Calculated properties

lanthanum oxytelluride(001) (I4/mmm, no. 139); r²SCAN+rVV10; γ_surf: 0.88 J/m^2
MoNiB2(102) (Pnma, no. 62), no spin; r2SCAN; γ_surf: 2.95 J/m^2
BiInTa2O8(10-1) (P-1, no. 2); r²SCAN+rVV10; γ_surf: 1.13 J/m^2
Cu8Ga(411) (I4/mmm, no. 139); r2SCAN; γ_surf: 1.60 J/m^2
Zn3In2Te6 (C2), (111) surface; r²SCAN+rVV10; γ_surf: 0.50 J/m^2
NaRhBi(102) (Pnma, no. 62); r²SCAN+rVV10; γ_surf: 0.74 J/m^2
Mg2OSe(001) (Pmmn, no. 59); r2SCAN; γ_surf: 0.47 J/m^2
Sc2TiO5(110) (Cmc21, no. 36); r2SCAN; γ_surf: 0.91 J/m^2
RbAg3Te2 (C2/m), (311) surface; r²SCAN+rVV10; γ_surf: 0.44 J/m^2
La4Pt2I3(0001) (P-3m1, no. 164); r²SCAN+rVV10; γ_surf: 0.12 J/m^2
Pd5Cd3 (I4/mmm), (114) surface; r²SCAN+rVV10; γ_surf: 1.51 J/m^2
calcium nickel nitride(103) (P42/mmc, no. 131), no spin; r2SCAN; γ_surf: 1.54 J/m^2
BaCr2O4(010) (Pmmn, no. 59); r2SCAN; γ_surf: 0.97 J/m^2
Y4InN3(0001) (P63/mmc, no. 194); r2SCAN; γ_surf: 1.53 J/m^2
SrCaSn(201) (Pnma, no. 62); r²SCAN+rVV10; γ_surf: 0.83 J/m^2
fcc Pr (Fm-3m), (111) surface; r²SCAN+rVV10; γ_surf: 0.97 J/m^2